crystal	case	functional	remark	per-cell infrared absorption intensity for light polarized normal to the surface [km/mol]
NH₂/NH-terminated β-Si₃N₄(0001) (6.0 NH₂ nm⁻², 6.0 NH nm⁻²)	band of the N-H stretch of weakly hydrogen-bonded NH bonded to two Si (one mode per cell) at the reacting site after the step N-H* + SiH3(NiPr2) → N-SiH3* + HNiPr2, cell area 1.5 nm²	rev-vdW-DF2	not checked against measurements; the product may have lower forms	14
H-saturated Si(100)-2×1 (two H per dimer, one on each Si)	band of the twist of CH2 bonded to C and Si (mixed with the rock of CH3 bonded to C; the higher in wavenumber of 2 such; one mode per cell) at the reacting site after the step Si-H* + Si(nPr)(OMe)3 → Si-Si(nPr)(OMe)2* + MeOH, cell area 1.2 nm²	PBEsol	not checked against measurements; the product may have lower forms	0.8
amorphous SiO₂ surface carrying 4.1 × 10¹⁴ OH/cm²	band of the rock of CH3 bonded to Si (the highest in wavenumber of 3 such; 2 modes per cell) at the reacting site after the step O-H* + SiMe3Cl → O-SiMe2Cl* + CH4, cell area 1.5 nm²	rev-vdW-DF2	not checked against measurements; one small patch, and a learned potential made the glass; the product may have lower forms	36
hydroxylated bixbyite In2O3(111), with 3.4 bridging OH per nm²	band of the O-H stretch of OH bonded to three In (one mode per cell) at the reacting site after the step O-H* + MoO2Cl2 → O-MoO2Cl* + HCl, 1.8 nm² cell	rev-vdW-DF2	not checked against measurements; the product may have lower forms	18
(001) facet of monoclinic HfO₂ hydroxylated to 7.6 bridging OH sites per nm²	band of the bend of OH bonded to two Hf (the highest in wavenumber of 3 such; 2 modes per cell) at the reacting site before the step O-H* + SiMe3(NMe2) → O-SiMe3* + HNMe2, cell area 1.1 nm²	r²SCAN+rVV10	not checked against measurements	1.4
(10-10) surface of AlN with one NH₂ group bonded to each outermost aluminum and one hydrogen atom to each outermost nitrogen	band of the antisymmetric deformation of CH3 bonded to N (mixed with the antisymmetric deformation of CH3 bonded to C; scissor of CH2 bonded to C and N; 7 modes per cell) at the reacting site after the step N-H* + Hf(NEtMe)4 → N-Hf(NEtMe)3* + HNEtMe, cell area 0.9 nm²	rev-vdW-DF2	not checked against measurements; the product may have lower forms	4.4
hydroxylated α-Al2O3(0001), with 15.3 bridging OH per nm²	band of the bend of OH bonded to two Al and Hf (the higher in wavenumber of 2 such; 2 modes per cell) at the reacting site before the step O-HfCl3* + H2O → O-HfCl2(OH)* + HCl (earlier: HfCl4 binds at O-H and loses Cl as HCl), 1.4 nm² cell	rev-vdW-DF2	not checked against measurements	71
hydroxylated h-La₂O₃(0001) (10.0 OH nm⁻²)	band of the bend of OH bonded to three La (mixed with the bend of OH bonded to two La; the 4th highest in wavenumber of 6 such; 5 modes per cell), cell area 1.2 nm²	rev-vdW-DF2	not checked against measurements; one of several forms of this termination	50